[r²SCAN] ScZr₄Cu (110) (P4/mmm, no. 123), 8.9 Å film: average nearest-neighbor distance = 2.880 Å, slab thickness d between the centres of the outermost atoms = 7.011 Å, smallest interatomic separation = 2.710 Å
[HSE] Cd₂Zn₄S₃Se₃ (Pm, no. 6), I_{Se} (site 2 of 3), 1 in 6 (remark: doubtful: it includes the strain energy of another functional's geometry): energy of substitution = 2.11 eV